Simulation summary

1. rhombohedral GaInO₄Zn [R3m, no. 160], substitutional P impurity at the O site (PO), ordered configuration, O site with Ga_3Zn_1 coordination, -1 charge state: DFT-PBEsol (remark: its small supercell probably lowers the symmetry) on-site force constant of P (softest direction) 11.6 eV/Å², on-site force constant of P (intermediate direction) 20.8 eV/Å², on-site force constant of P (stiffest direction) 20.8 eV/Å²